GaN: the GaN(10−10) surface with 1 Mg and 1 O added, structure db3e25 by r2SCAN -> energy relative to the starting structure -1.39 eV
Ta2MoAu [Fm-3m, no. 225] by r²SCAN+rVV10 -> net spin moment 0.00 μB per atom
DyRh4B4 [P42/nmc] by r2SCAN -> density 9.84 g cm⁻³, decomposition energy (negative if stable) 16 meV/atom, electronic DOS g(EF) 0.47 per eV per atom
Ac2BiI2 [R3m, no. 160] by optB86b-vdW -> net spin moment 0.00 μB per atom
zirconium silicon sulfide [P4/nmm, no. 129], face: (0 0 1) by r2SCAN -> Wulff-shape surface energy Σγ_hkl A_hkl/ΣA_hkl 0.75 J m⁻², area fraction of the dominant facet family in the Wulff shape 63 %, flatness of the crystal's equilibrium form 3.68, elongation of the Wulff shape 1, equilibrium morphology sphericity 0.71, formation energy ΔEf for a 5 nm crystallite -1.222 eV/atom
BaPbTi2O6 [R3m] by r2SCAN -> formation enthalpy -2.98 eV/atom
BeInF3 [Pnma], compare: mixture by PBEsol against the same mixture -> PBEsol energy relative to the mixture of competing phases 15 meV/atom
MgPt2 [Fd-3m] by LDA -> atomic volume 16.7 Å³ per atom
LiAlSi2N4 [I-4], (110) surface by r2SCAN -> E_surf 3.08 J m⁻²
crystal of InP strained to +0.5% and doped with 2×10¹³ magnesium atoms per cubic centimeter by VASP (PBEsol) -> E_bind 29.3 meV, root-mean-square radius 3.40 nm, impurity freeze-out temperature 39.2 K
CsCu4Au6 [P4/mmm, no. 123] by PBE -> density 11.87 g cm⁻³, cohesive energy per atom 3.07 eV/atom, electronic DOS g(EF) 0.28 per eV per atom
La2Sc2Sn2C [I4/mmm] by PBEsol -> net spin moment 0.00 μB per atom